Calculated properties

orthorhombic In4NAs3 (Amm2), -2.25% (001) biaxial strain, out-of-plane dimension fixed
functional: MACE-MPA-0 (machine-learned potential)
lowest optical phonon at the zone centre (negative if imaginary): 41.04 cm⁻¹